Computed values

Q: What does GGA-PBEsol give for the (110) face of Fe2CoNiB2 (space group Fmm2, #42) (film 5.4 angstroms in thickness)?
A: The net magnetic moment is 0.96 μB per atom.

Task: estimate the WC result for a slab model of the (110) surface of PdNi (around 9 Å thick, {100} surface in the parent cubic setting, substitutional Pt on the outermost Pd sites).
Answer: net magnetic moment 0.54 μB per atom

Task: estimate the PBE+U result for Fe4AlGaO8 (space group F-43m).
Answer: net magnetic moment 1.29 μB per atom

Q: What does HSE give for 2H-BaMnO3 (space group P63/mmc)?
A: The net magnetic moment is 0.60 μB per atom.